Calculated properties

| crystal | case | theory | remark | quadrupole coupling C_Q of ¹⁷O [MHz] |
|---|---|---|---|---|
| amorphous InGaZnO4 of low density (4.75 g/cm³) | O atom (bonded to 2 In, 1 Ga and 1 Zn at 1.92 to 2.25 Å), defect-free, quenched sample 4 | LAK on r2SCAN geometries | such values missed their lab check; a learned potential made the glass | 2.19 |